Simulation summary

Compound, Symmetry, System, Method, Computed bandgap [eV]
La5Cd2Sn, #140, -, WC, 0.00
GaAlPAs, #156, ε_biax = +1.5% in the (0001) plane, GW (G0W0@PBE), 1.52
NaLi2LaP2, #164, -, DFT (r2SCAN), 1.05
GdMnSi, #129, +1% biaxial (100) strain at constant perpendicular cell length, DFT (PBEsol), 0.00